With r2SCAN meta-GGA, we obtain for Hf-site Ti in Hf3VC4 (space group Pm-3m) (1/12 substitution) an a of 4.520 Å, an average distance from the dopant site to its 6 nearest neighbors of 2.219 Å and a change in cell volume per atom of -1.276 %. With r2SCAN meta-GGA, we obtain for Sn-site Ge in Hf5SnSb2 (space group C2/c) (1/4 substitution) an a of 12.34 Å, a lattice constant b of 10.99 Å, a c lattice constant of 5.624 Å, an average distance from the dopant site to its 10 nearest neighbors of 2.857 Å and a change in cell volume per atom of -1.305 %. With r2SCAN meta-GGA, we obtain for N-site S (site 5 of 5) in V2W4CN5 (space group P3m1) (dopant: S, 20%) an a of 2.861 Å, a c lattice constant of 17.56 Å, an average distance from the dopant site to its 6 nearest neighbors of 2.515 Å and a change in cell volume per atom of 6.738 %. Calculations on V2Sn2S3Se5 (space group Cm) with rVV10 yield an a of 13.34 Å, a lattice constant b of 3.580 Å, a c lattice constant of 12.83 Å, a ρ of 5.099 g/cm^3, a mean nearest-neighbour distance of 2.537 Å and an angle β between the conventional lattice vectors a and c of 118.0 degrees. Calculations on CsRbPdSe2 (space group Imm2) with HSE06 hybrid DFT yield an a of 3.834 Å, a lattice constant b of 7.818 Å, a c lattice constant of 10.49 Å, a ρ of 5.100 g/cm^3, a mean nearest-neighbour distance of 2.936 Å and a min. internuclear distance of 2.501 Å. Calculations on Nb-site Zr (next to 8 Nb) in Nb9Mo7 (space group Pm-3m) (1/18 substitution) with r2SCAN meta-GGA yield an a of 6.467 Å, an average distance from the dopant site to its 8 nearest neighbors of 2.857 Å and a change in cell volume per atom of 0.582 %. Calculations on a (001)-oriented slab of indium monoselenide (InSe) (approximately 9 Å thick) with DFT (PBEsol) yield an a of 4.108 Å, a mean nearest-neighbour distance of 2.882 Å and a thickness between the outermost atoms of 5.987 Å. With rVV10, we obtain for S substituting for Br (site 2 of 2) in FeZrBr6 (space group C2/m) (1 in 24) an a of 6.572 Å, a lattice constant b of 11.39 Å, a c lattice constant of 6.209 Å, an average distance from the dopant site to its 2 nearest neighbors of 2.331 Å and a change in cell volume per atom of -1.224 %. With r2SCAN meta-GGA, we obtain for Ga-site Si in NaGaTe2 (space group I-42d) (1/8 substitution) an a of 7.160 Å, a c lattice constant of 10.62 Å, an average distance from the dopant site to its 4 nearest neighbors of 2.660 Å and a change in cell volume per atom of 0.599 %. With HSE06 hybrid DFT, we obtain for Cd2Zn3SSe4 (space group C2) an a of 12.99 Å, a lattice constant b of 5.833 Å and a c lattice constant of 9.153 Å. Calculations on Ge-site Ga (site 4 of 6) in Ge3Si (space group P2_1/m) (1/24 substitution) with r2SCAN meta-GGA yield an a of 6.846 Å, a lattice constant b of 3.955 Å, a c lattice constant of 13.02 Å, an average distance from the dopant site to its 4 nearest neighbors of 2.415 Å and a change in cell volume per atom of 0.069 %. Calculations on bismuth indate (BiInO3) (space group R3c) with r2SCAN meta-GGA yield an a of 5.862 Å and a c lattice constant of 14.61 Å. Calculations on Li substituting for Si (site 1 of 2) in coesite (SiO2) (space group C2/c) (1 in 8) with r2SCAN meta-GGA yield an a of 7.649 Å, a lattice constant b of 12.75 Å, a c lattice constant of 7.575 Å, an average distance from the dopant site to its 4 nearest neighbors of 1.891 Å and a change in cell volume per atom of 9.575 %. With r2SCAN meta-GGA, we obtain for MgIrO4 (space group P21/c) an a of 5.567 Å, a lattice constant b of 4.647 Å, a c lattice constant of 5.408 Å, a ρ of 7.193 g/cm^3, a mean nearest-neighbour distance of 1.924 Å and an angle β between the conventional lattice vectors a and c of 112.2 degrees. Calculations on Sc4Rh2PdZn (space group R-3m) with r2SCAN meta-GGA yield an a of 4.602 Å and a c lattice constant of 22.67 Å. With DFT (PBEsol), we obtain for Hg4SeTe2S (space group P1) an a of 4.432 Å, a lattice constant b of 7.647 Å, a c lattice constant of 8.506 Å, a ρ of 7.875 g/cm^3, a mean nearest-neighbour distance of 2.655 Å and a mean Hg–neighbor distance (4 nearest neighbors) of 2.719 Å. With r2SCAN meta-GGA, we obtain for In-site Te in zinc-blende indium arsenide (1/16 substitution) an a of 6.157 Å, an average distance from the dopant site to its 4 nearest neighbors of 2.819 Å and a change in cell volume per atom of 2.496 %. With r2SCAN meta-GGA, we obtain for VFePtPd (space group I-4m2) (remark: doubtful) an a of 3.810 Å and a c lattice constant of 7.754 Å. Calculations on Ag-site Ti in chalcopyrite silver indium telluride (1/8 substitution) with r2SCAN meta-GGA yield an a of 6.529 Å, a c lattice constant of 12.94 Å, an average distance from the dopant site to its 4 nearest neighbors of 2.777 Å and a change in cell volume per atom of 1.103 %. Calculations on S substituting for O (site 2 of 2) in MgSeO3 (space group Pnma) (1 in 24) with r2SCAN meta-GGA yield an a of 6.019 Å, a lattice constant b of 7.716 Å, a c lattice constant of 5.058 Å, a mean dopant–nearest-neighbour distance of 2.136 Å and a change in cell volume per atom of 3.888 %. Calculations on Nb3Mn5Co3Al (space group P3m1) with DFT (PBEsol) yield an a of 4.700 Å and a c lattice constant of 7.688 Å. With r2SCAN meta-GGA, we obtain for La3CrAlS7 (space group P63) an a of 10.25 Å and a c lattice constant of 6.042 Å. With r2SCAN meta-GGA, we obtain for Hf substituting for Zr in L12 ZrAl3 (space group Pm-3m) (1 in 8) an a of 4.080 Å, an average distance from the dopant site to its 12 nearest neighbors of 2.876 Å and a change in cell volume per atom of -0.230 %. With r2SCAN meta-GGA, we obtain for SrCa8Mg4 (space group I4/mmm) an a of 11.96 Å and a c lattice constant of 6.813 Å.